Simulation summary

The reaction [C2H2N3]* + Ru(tmm)(CO)3 → [C2H2N3]Ru(tmm)(CO)2* + CO (Ru(tmm)(CO)3 = tricarbonyl(trimethylenemethane)ruthenium) at a full inhibitor layer of 1,2,4-triazole (bound by triazole → C2H2N3* + ½ H2; 5.4 per nm²) on clean Cu(111) (1.48 nm² slab cell, gas phase at 10 Pa) was studied in transition-state theory on rev-vdW-DF2//r2SCAN+rVV10 (remark: not checked against measurements; an unconfirmed saddle; with estimated vibrations), where its log₁₀ of the net reaction rate per surface site (s⁻¹) at 150 °C, side reactions ignored equals -11.9, its log₁₀ of the net reaction rate per surface site (s⁻¹) at 250 °C, side reactions ignored equals -9.8 and its log₁₀ of the net reaction rate per surface site (s⁻¹) at 350 °C, side reactions ignored equals -8.4.
The reaction HfCl4 → HfCl3* + Cl* at a full inhibitor layer of hexafluoroacetylacetone (enol) (bound by Hhfac + OH* → C5HO2F6* + H2O; 2.5 per nm²), less one molecule per cell, on a-HfO₂ slab with 6.7 surface OH per nm² (1.19 nm² slab cell, gas phase at 10 Pa) was studied in transition-state theory on optB88-vdW//r2SCAN+rVV10 (remark: not checked against measurements; one patch of a glass that a learned potential made; the product can fall back, so it assumes a further step that takes 1 s; the reference layer relaxed to a lower form; with estimated vibrations), where its log₁₀ of the net reaction rate per surface site (s⁻¹) at 150 °C, side reactions ignored equals 3.2, its log₁₀ of the net reaction rate per surface site (s⁻¹) at 250 °C, side reactions ignored equals 2.5 and its log₁₀ of the net reaction rate per surface site (s⁻¹) at 350 °C, side reactions ignored equals 0.4.
Within transition-state theory on rev-vdW-DF2//r2SCAN+rVV10, the reaction Si-H* + Mo(NtBu)2(NMe2)2 → Si-(Mo(NtBu)2(NMe2)2·H)* (Mo(NtBu)2(NMe2)2 = bis(tert-butylimido)bis(dimethylamido)molybdenum) on Si(100)-(2×1), with one H on each dimer atom (2.36 nm² cell, gas at 10 Pa) (remark: this method missed its lab check on sticking probabilities; the product can fall back, so it assumes a further step that takes 1 s; with estimated vibrations) is found to have a log₁₀ of the net reaction rate per surface site (s⁻¹) at 150 °C, side reactions ignored of -13.1, a log₁₀ of the net reaction rate per surface site (s⁻¹) at 250 °C, side reactions ignored of -13.5, a log₁₀ of the net reaction rate per surface site (s⁻¹) at 350 °C, side reactions ignored of -13.8 and a log₁₀ of the net reaction rate per surface site (s⁻¹) at 450 °C, side reactions ignored of -14.0.
The reaction O-H* + Ir(MeCp)(chd) → O-Ir(MeCp)(chd·H)* (Ir(MeCp)(chd) = (1,3-cyclohexadiene)(methylcyclopentadienyl)iridium) on a-SiO₂ slab with 4.1 surface OH per nm² (1.45 nm² slab cell, gas phase at 10 Pa) was studied in transition-state theory on optB88-vdW//r2SCAN+rVV10 (remark: r2SCAN+rVV10 missed its lab check on sticking probabilities; one patch of a glass that a learned potential made; the product can fall back, so it assumes a further step that takes 1 s; the saddle may be that of another motion; the slab has a lower form; with estimated vibrations), where its log₁₀ of the net reaction rate per surface site (s⁻¹) at 150 °C, side reactions ignored equals -0.9, its log₁₀ of the net reaction rate per surface site (s⁻¹) at 250 °C, side reactions ignored equals -3.4, its log₁₀ of the net reaction rate per surface site (s⁻¹) at 350 °C, side reactions ignored equals -5.3 and its log₁₀ of the net reaction rate per surface site (s⁻¹) at 450 °C, side reactions ignored equals -6.7.
Within transition-state theory on rev-vdW-DF2//r2SCAN+rVV10, the reaction RuCp2 → Ru(C5H5)* + C5H5* (RuCp2 = bis(cyclopentadienyl)ruthenium) on ruthenium (0001) with 100% of its fcc hollows filled by adsorbed H (1.01 nm² slab cell, gas phase at 10 Pa) (remark: this method missed its lab check on sticking probabilities; another reaction may be faster; the product can fall back, so it assumes a further step that takes 1 s; the saddle covers only part of the step; the saddle may be that of another motion; with estimated vibrations) is found to have a log₁₀ of the net reaction rate per surface site (s⁻¹) at 150 °C, side reactions ignored of -18.1, a log₁₀ of the net reaction rate per surface site (s⁻¹) at 250 °C, side reactions ignored of -16.1, a log₁₀ of the net reaction rate per surface site (s⁻¹) at 350 °C, side reactions ignored of -15.6 and a log₁₀ of the net reaction rate per surface site (s⁻¹) at 450 °C, side reactions ignored of -15.2.
Within transition-state theory on rev-vdW-DF2//r2SCAN+rVV10, the reaction MoO2(acac)2 → C10H13MoO6* + H* (by C-H scission, on the surface's metal atoms; MoO2(acac)2 = bis(acetylacetonato)dioxomolybdenum) at a full inhibitor layer of aniline (bound by aniline → C6H6N* + ½ H2; 4.5 per nm²), less one molecule per cell, on TiN(100) (clean surface) (1.78 nm² slab cell, gas phase at 10 Pa) (remark: not checked against measurements; assumes that the H is carried off; from a constrained structure, not a true saddle; its electronic state is in doubt; other bonds change too; with estimated vibrations) is found to have a log₁₀ of the net reaction rate per surface site (s⁻¹) at 150 °C, side reactions ignored of -8.8, a log₁₀ of the net reaction rate per surface site (s⁻¹) at 250 °C, side reactions ignored of -8.2 and a log₁₀ of the net reaction rate per surface site (s⁻¹) at 350 °C, side reactions ignored of -7.8.
The reaction O-H* + Ru(C6H6)(chd) → O-Ru(C6H6)(chd·H)* (Ru(C6H6)(chd) = (benzene)(1,3-cyclohexadiene)ruthenium) on a-Al₂O₃ slab with 7.2 surface OH per nm² (1.11 nm² slab cell, gas phase at 10 Pa) was studied in transition-state theory on HSE06-D3(BJ)//r2SCAN+rVV10 (remark: r2SCAN+rVV10 missed its lab check on sticking probabilities; a lower path may exist; includes a surface proton's move; one patch of a glass that a learned potential made; other bonds change too; the product can fall back, so it assumes a further step that takes 1 s; the slab has a lower form), where its log₁₀ of the net reaction rate per surface site (s⁻¹) at 150 °C, side reactions ignored equals -3.9, its log₁₀ of the net reaction rate per surface site (s⁻¹) at 250 °C, side reactions ignored equals -6.1, its log₁₀ of the net reaction rate per surface site (s⁻¹) at 350 °C, side reactions ignored equals -7.6 and its log₁₀ of the net reaction rate per surface site (s⁻¹) at 450 °C, side reactions ignored equals -8.6.
The reaction Mo(CO)6 → Mo(CO)6* (between the inhibitors) at a full inhibitor layer of (dimethylamino)trimethylsilane (bound by SiMe3(NMe2) → SiC5H14N* + ½ H2; 2.0 per nm²) on clean Mo(110) (1.54 nm² slab cell, gas phase at 10 Pa) was studied in transition-state theory on r2SCAN+rVV10 (remark: not checked against measurements; from a constrained structure, not a true saddle; its electronic state is in doubt; other bonds change too; the inhibitors move aside, over an unknown barrier; the top may be a constrained point on the way into the layer; with estimated vibrations), where its log₁₀ of the net reaction rate per surface site (s⁻¹) at 150 °C, side reactions ignored equals -5.5, its log₁₀ of the net reaction rate per surface site (s⁻¹) at 250 °C, side reactions ignored equals -5.1 and its log₁₀ of the net reaction rate per surface site (s⁻¹) at 350 °C, side reactions ignored equals -4.7.
Within transition-state theory on optB88-vdW//r2SCAN+rVV10, the reaction [C4H12NSi]* + Ru(EtCp)2 → EtCp* + [C4H12NSi]Ru(EtCp)* (Ru(EtCp)2 = bis(ethylcyclopentadienyl)ruthenium) at a full inhibitor layer of bis(dimethylamino)dimethylsilane (bound by SiMe2(NMe2)2 + H* → SiC4H12N* + C2H7N; 1.9 per nm²), less one molecule per cell, on OH-terminated disordered RuO₂ layer on Ru(0001) at 3.8 OH/nm², modelling native ruthenium oxide (1.57 nm² slab cell, gas phase at 10 Pa) (remark: not checked against measurements; a structure isn't fully relaxed; from a constrained structure, not a true saddle; its electronic state is in doubt; one patch of a glass that a learned potential made; the final products' energy is unknown; with estimated vibrations) is found to have a log₁₀ of the net reaction rate per surface site (s⁻¹) at 150 °C, side reactions ignored of -46.6, a log₁₀ of the net reaction rate per surface site (s⁻¹) at 250 °C, side reactions ignored of -37.8 and a log₁₀ of the net reaction rate per surface site (s⁻¹) at 350 °C, side reactions ignored of -31.9.
The reaction [C5H4N]H* + Hf(NMe2)4 → [C5H4N]Hf(NMe2)3* + HNMe2 (Hf(NMe2)4 = tetrakis(dimethylamido)hafnium) at a full inhibitor layer of pyridine (bound by pyridine → C5H4N* + H*; 2.0 per nm²) on a-MoO₃ with 4.1 OH/nm² (Mo native oxide model) (1.46 nm² slab cell, gas phase at 10 Pa) was studied in transition-state theory on rev-vdW-DF2//r2SCAN+rVV10 (remark: not checked against measurements; a structure isn't fully relaxed; from a constrained structure, not a true saddle; its electronic state is in doubt; one patch of a glass that a learned potential made; with estimated vibrations), where its log₁₀ of the net reaction rate per surface site (s⁻¹) at 150 °C, side reactions ignored equals 3.7, its log₁₀ of the net reaction rate per surface site (s⁻¹) at 250 °C, side reactions ignored equals 2.5 and its log₁₀ of the net reaction rate per surface site (s⁻¹) at 350 °C, side reactions ignored equals 1.5.
Within transition-state theory on r2SCAN+rVV10, the reaction [C4H9S]* + HfCp(NMe2)3 → NMe2* + [C4H9S]Hf(C5H5)(NMe2)2 (HfCp(NMe2)3 = (cyclopentadienyl)tris(dimethylamido)hafnium) at a full inhibitor layer of butanethiol (bound by BuSH → C4H9S* + ½ H2; 6.1 per nm²) on clean W(110) (1.48 nm² slab cell, gas phase at 10 Pa) (remark: not checked against measurements; an inhibitor lifts off the surface, over an unknown barrier; from a constrained structure, not a true saddle; the final products' energy is unknown; with estimated vibrations) is found to have a log₁₀ of the net reaction rate per surface site (s⁻¹) at 150 °C, side reactions ignored of -104.0, a log₁₀ of the net reaction rate per surface site (s⁻¹) at 250 °C, side reactions ignored of -85.5 and a log₁₀ of the net reaction rate per surface site (s⁻¹) at 350 °C, side reactions ignored of -72.9.
The reaction Ru(dmpd)* + H2 → RuH* + Hdmpd on amorphous WO3 with 4.1 OH per nm² (a model of tungsten's native oxide), carrying the product of O-H* + Ru(dmpd)2 → O-Ru(dmpd)* + Hdmpd (1.46 nm² cell, gas at 10 Pa) was studied in transition-state theory on optB88-vdW//r2SCAN+rVV10 (remark: not checked against measurements; a structure isn't fully relaxed; one patch of a glass that a learned potential made; the precursor's own reaction is doubtful; the product can fall back, so it assumes a further step that takes 1 s), where its log₁₀ of the net reaction rate per surface site (s⁻¹) at 150 °C, side reactions ignored equals -9.5, its log₁₀ of the net reaction rate per surface site (s⁻¹) at 250 °C, side reactions ignored equals -9.8, its log₁₀ of the net reaction rate per surface site (s⁻¹) at 350 °C, side reactions ignored equals -10.0 and its log₁₀ of the net reaction rate per surface site (s⁻¹) at 450 °C, side reactions ignored equals -10.2.
Within transition-state theory on optB88-vdW//r2SCAN+rVV10, the reaction Ru(tmm)(CO)3 → Ru(tmm)(CO)2* + CO (Ru(tmm)(CO)3 = tricarbonyl(trimethylenemethane)ruthenium) at a full inhibitor layer of (dimethylamino)trimethylsilane (bound by SiMe3(NMe2) + H* → SiC3H9* + C2H7N; 2.3 per nm²), less one molecule per cell, on rutile SnO₂(110), hydroxylated (terminal OH: 4.7 nm⁻², bridging OH: 4.7 nm⁻²) (1.29 nm² slab cell, gas phase at 10 Pa) (remark: not checked against measurements; an unconfirmed saddle; sensitive to the slab's thickness; with estimated vibrations) is found to have a log₁₀ of the net reaction rate per surface site (s⁻¹) at 150 °C, side reactions ignored of -9.6, a log₁₀ of the net reaction rate per surface site (s⁻¹) at 250 °C, side reactions ignored of -7.8 and a log₁₀ of the net reaction rate per surface site (s⁻¹) at 350 °C, side reactions ignored of -6.5.
The reaction O-H* + Ru(EtCp)2 → O-Ru(EtCp)* + EtCpH (Ru(EtCp)2 = bis(ethylcyclopentadienyl)ruthenium) at a full inhibitor layer of (dimethylamino)trimethylsilane (bound by SiMe3(NMe2) + H* → SiC3H9* + C2H7N; 3.3 per nm²), less one molecule per cell, on Si0.5Ge0.5(100), with OH on each dimer's Si and H on its Ge, on alternate sides of the row (1.22 nm² cell, gas at 10 Pa) was studied in transition-state theory on optB88-vdW//r2SCAN+rVV10 (remark: not checked against measurements; one random arrangement of the alloy; with estimated vibrations), where its log₁₀ of the net reaction rate per surface site (s⁻¹) at 150 °C, side reactions ignored equals -14.3, its log₁₀ of the net reaction rate per surface site (s⁻¹) at 250 °C, side reactions ignored equals -11.6 and its log₁₀ of the net reaction rate per surface site (s⁻¹) at 350 °C, side reactions ignored equals -10.1.
The reaction [C4H9O3P]H* + Hf(NMe2)4 → [C4H9O3P]Hf(NMe2)3* + HNMe2 (Hf(NMe2)4 = tetrakis(dimethylamido)hafnium) at a full inhibitor layer of butylphosphonic acid (bound by BuPO3H2 → PC4H10O3* + H*; 3.8 per nm²), less one molecule per cell, on bare C54-phase TiSi₂(001) (1.57 nm² slab cell, gas phase at 10 Pa) was studied in transition-state theory on optB88-vdW//r2SCAN+rVV10 (remark: not checked against measurements; a chelated product may be lower; from a constrained structure, not a true saddle; the slab has a lower form; the true top may be higher; with estimated vibrations), where its log₁₀ of the net reaction rate per surface site (s⁻¹) at 150 °C, side reactions ignored equals 3.0, its log₁₀ of the net reaction rate per surface site (s⁻¹) at 250 °C, side reactions ignored equals 1.0 and its log₁₀ of the net reaction rate per surface site (s⁻¹) at 350 °C, side reactions ignored equals -0.3.
Within transition-state theory on r2SCAN+rVV10, the reaction Ru(dmpd)* + H2 → RuH(dmpd)* + H* (with that H on an atom that held the fragment) on β-Si3N4(0001) with 6.0 OH and 6.0 NH per nm², carrying the product of O-H* + Ru(dmpd)2 → O-Ru(dmpd)* + Hdmpd (1.50 nm² slab cell, gas phase at 10 Pa) (remark: not checked against measurements; the precursor's own reaction is doubtful; the product can fall back, so it assumes a further step that takes 1 s; the slab has a lower form) is found to have a log₁₀ of the net reaction rate per surface site (s⁻¹) at 150 °C, side reactions ignored of -12.6, a log₁₀ of the net reaction rate per surface site (s⁻¹) at 250 °C, side reactions ignored of -12.3, a log₁₀ of the net reaction rate per surface site (s⁻¹) at 350 °C, side reactions ignored of -12.1 and a log₁₀ of the net reaction rate per surface site (s⁻¹) at 450 °C, side reactions ignored of -11.9.
The reaction C4H7O* → C4H6O + H* at a full inhibitor layer of butanal (bound by butanal → C4H7O* + ½ H2; 5.4 per nm²) on clean Pt(111) (1.67 nm² surface unit cell) was studied in transition-state theory on r2SCAN+rVV10 (remark: this method missed its lab check on layers' densities and losses; other bonds change too; the loss may only thin the layer; the reference surface relaxed to a lower form), where its log₁₀ of the net reaction rate per surface site (s⁻¹) at 150 °C, side reactions ignored equals -4.7, its log₁₀ of the net reaction rate per surface site (s⁻¹) at 250 °C, side reactions ignored equals -0.2, its log₁₀ of the net reaction rate per surface site (s⁻¹) at 350 °C, side reactions ignored equals 2.8 and its log₁₀ of the net reaction rate per surface site (s⁻¹) at 450 °C, side reactions ignored equals 5.0.
The reaction Ge2H6 → GeH3* + GeH3* on clean germanium (100) surface with p(2×2) ordering of buckled dimers (1.28 nm² slab cell, gas phase at 10 Pa) was studied in transition-state theory on r2SCAN+rVV10 (remark: this method missed its lab check on sticking probabilities; a lower path may exist; an approximate top, which may be no true saddle), where its log₁₀ of the net reaction rate per surface site (s⁻¹) at 150 °C, side reactions ignored equals 0.2, its log₁₀ of the net reaction rate per surface site (s⁻¹) at 250 °C, side reactions ignored equals 0.2, its log₁₀ of the net reaction rate per surface site (s⁻¹) at 350 °C, side reactions ignored equals 0.2 and its log₁₀ of the net reaction rate per surface site (s⁻¹) at 450 °C, side reactions ignored equals 0.3.
The reaction [C4H9S]* + Ru(EtCp)2 → EtCp* + [C4H9S]Ru(EtCp) (Ru(EtCp)2 = bis(ethylcyclopentadienyl)ruthenium) at a full inhibitor layer of butanethiol (bound by BuSH → C4H9S* + ½ H2; 6.5 per nm²), less one molecule per cell, on NiAl(110) (clean surface) (0.92 nm² slab cell, gas phase at 10 Pa) was studied in transition-state theory on rev-vdW-DF2//r2SCAN+rVV10 (remark: not checked against measurements; a lower path may exist; an inhibitor lifts off the surface, over an unknown barrier; from a constrained structure, not a true saddle; the final products' energy is unknown; the reference layer relaxed to a lower form; with estimated vibrations), where its log₁₀ of the net reaction rate per surface site (s⁻¹) at 150 °C, side reactions ignored equals -67.8, its log₁₀ of the net reaction rate per surface site (s⁻¹) at 250 °C, side reactions ignored equals -55.0 and its log₁₀ of the net reaction rate per surface site (s⁻¹) at 350 °C, side reactions ignored equals -46.2.
Within transition-state theory on optB88-vdW//r2SCAN+rVV10, the reaction MoF6 → MoF5* + F* on hydroxylated hexagonal La₂O₃(0001) (10.0 OH/nm²) (1.20 nm² slab cell, gas phase at 10 Pa) (remark: r2SCAN+rVV10 missed its lab check on sticking probabilities; includes a surface proton's move; other bonds change too; the product can fall back, so it assumes a further step that takes 1 s; the slab has a lower form; the surface has many forms, and lower ones may exist) is found to have a log₁₀ of the net reaction rate per surface site (s⁻¹) at 150 °C, side reactions ignored of 2.0, a log₁₀ of the net reaction rate per surface site (s⁻¹) at 250 °C, side reactions ignored of 2.2, a log₁₀ of the net reaction rate per surface site (s⁻¹) at 350 °C, side reactions ignored of 2.4 and a log₁₀ of the net reaction rate per surface site (s⁻¹) at 450 °C, side reactions ignored of 2.6.
Within transition-state theory on optB88-vdW//r2SCAN+rVV10, the reaction O-H* + RuCp2 → O-Ru(C5H5)* + CpH (RuCp2 = bis(cyclopentadienyl)ruthenium) on 4H-SiC(0001), with one OH on each top Si atom (0.98 nm² cell, gas at 10 Pa) (remark: r2SCAN+rVV10 missed its lab check on sticking probabilities; a lower path may exist; on the hexagonally stacked one of this polytype's two terraces) is found to have a log₁₀ of the net reaction rate per surface site (s⁻¹) at 150 °C, side reactions ignored of -25.3, a log₁₀ of the net reaction rate per surface site (s⁻¹) at 250 °C, side reactions ignored of -20.4, a log₁₀ of the net reaction rate per surface site (s⁻¹) at 350 °C, side reactions ignored of -17.1 and a log₁₀ of the net reaction rate per surface site (s⁻¹) at 450 °C, side reactions ignored of -14.7.